Computed values

Crystal	Space group	Theory	Remark	Mixing enthalpy with respect to Fm$\bar{3}$m CdO and Fm$\bar{3}$m BaO [meV/atom]
cubic BaCd$_{3}$O$_{4}$	Pm$\bar{3}$m, no. 221	PBE+D3	doubtful: the cell and its end members may not have kept one structure	189.4
cubic Ba$_{3}$CdO$_{4}$	Pm$\bar{3}$m, no. 221	PBE+D3	doubtful: the cell and its end members may not have kept one structure	128.0